DFT results

CH-covered Al-terminated Ni2Al3(10-11), in-plane cell area 1.21 nm² | rev-vdW-DF2 (remark: not checked against measurements; the surface itself rearranges) | mean formation energy per adsorbate (9.9 per nm², against CH4(g) and H2(g)): 1.21 eV | mean formation energy per adsorbate (10.8 per nm², against CH4(g) and H2(g)): 1.36 eV
an adlayer of Cp on Al/Cu-terminated θ-CuAl2(101), 1.88 nm² cell | RPBE//rev-vdW-DF2 (remark: not checked against measurements) | mean formation energy per adsorbate (0.5 per nm², against CH4(g) and H2(g)): 6.55 eV | mean formation energy per adsorbate (1.1 per nm², against CH4(g) and H2(g)): 6.61 eV | mean formation energy per adsorbate (1.6 per nm², against CH4(g) and H2(g)): 6.64 eV | mean formation energy per adsorbate (2.1 per nm², against CH4(g) and H2(g)): 6.68 eV | mean formation energy per adsorbate (3.2 per nm², against CH4(g) and H2(g)): 6.92 eV | mean formation energy per adsorbate (4.3 per nm², against CH4(g) and H2(g)): 7.16 eV
acac-covered Al-terminated NiAl(100) surface, 1.49 nm² cell, acac: acetylacetonate | r2SCAN+rVV10//rev-vdW-DF2 (remark: not checked against measurements; a forced packing, past saturation) | mean formation energy per adsorbate (4.0 per nm², against CH4(g), H2O(g) and H2(g)): 3.23 eV